{"compound": "α-PbO2-structured TiO2 with 1 Sr_Ti and 2 Ta_Ti substitutions in 16 formula units", "system": "lowest arrangement found, stress-free", "method": "HSE06 on r2SCAN+rVV10 geometries", "remark": "the same calculation in r2SCAN+rVV10 missed its lab check; the rutile cell can't hold a distortion that may lower it; the α-PbO2-type cell is partly reconstructed; these methods wrongly put other TiO2 phases below rutile; the α-PbO2-type cell's phonons weren't tested", "energy difference ΔE relative to the rutile structure [meV per formula unit]": -41.4}